DFT-r2SCAN predicts that CoFePt2 (Cmmm, no. 65) (strained +4.5% in shear between [001] and [010]) has a density of states N(E) averaged over approximately EF ± 0.4 eV of 0.663 states/eV per atom, a spin polarisation near the Fermi level of -56.66 %, a largest single-site spin moment (m_max) of 3.341 Bohr magnetons, an energy difference ΔE with respect to the unstrained lattice of 9.396 meV/atom and a σ_shear of 4.921 GPa.

DFT-r2SCAN predicts that K4CrPtF12 (R-3m) (+1.5% biaxial strain in the (0001) plane) (remark: doubtful) has a density of states N(E) averaged over approximately EF ± 0.4 eV of 0.209 states/eV per atom and a spin polarisation near the Fermi level of 89.73 %.